Computed values

- magnesium oxide (Fm-3m), O monovacancy paired with Ti incorporated on the Mg sublattice, charge 0, spin 1, about C4v symmetry, nucleus: Ti with 5 O at 2.14 to 2.27 Å, part of the defect and with the most spin: DFT-HSE06 (remark: transition-metal guests' couplings missed their lab check; the orbital term is left out, and may be large) ⁴⁷Ti anisotropic hyperfine coupling b (A∥ = a + 2b) -7.34 MHz